Calculated properties

amorphous HfO2 carrying chemisorbed O-MoH(C5H5)2* (from MoCp2H2 + O-H*, H2 eliminated), 6.7 OH per nm², H2 adsorbed, 1.19 nm² cell, gas at 10 Pa; transition-state theory on ωB97M-V//r2SCAN+rVV10 (remark: not checked against measurements; one patch of a glass that a learned potential made; the reference surface relaxed to a lower form); log10 of the equilibrium fractional coverage by the intact molecule, ignoring reactions (250 °C): -7.7
clean copper (111) surface, HfCl4 adsorbed on a full inhibitor layer of diethyl disulfide (bound by Et2S2 → 2 C2H5S*; 2.7 per nm²), less one molecule per cell,, 1.48 nm² cell; optB88-vdW//r2SCAN+rVV10 (remark: not checked against measurements; the inhibitors move aside, over an unknown barrier; the reference layer relaxed to a lower form); molecular adsorption energy (negative if bound): -1.77 eV